Calculated properties

## beta-silicon nitride, missing Si atom, total magnetic moment 1 μB for q = -1 and 0 μB for q = -2
HISS results
remark: such values missed their lab check
structural relaxation energy of the q = -1 state from the atomic positions of the q = -2 state: 1.00 eV
Huang–Rhys factor in charge state -1, starting from the geometry of charge state -2: 15
effective phonon energy ħΩ in charge state -1, along the -1/-2 configuration coordinate: 60 meV
structural relaxation energy of the q = -2 state from the atomic positions of the q = -1 state: 1.11 eV
Huang–Rhys factor in charge state -2, starting from the geometry of charge state -1: 16
effective phonon energy ħΩ in charge state -2, along the -1/-2 configuration coordinate: 61 meV

## α-Al2O3 (space group R-3c), vacancy of Al, net spin 2 μB at charge +1 and 3 μB at charge 0, in a metastable form at charge 0
HISS results
remark: a lower electronic state was found; such values missed their lab check
structural relaxation energy of the q = +1 state from the atomic positions of the q = 0 state: 1.64 eV
structural relaxation energy of the q = 0 state from the atomic positions of the q = +1 state: 5.61 eV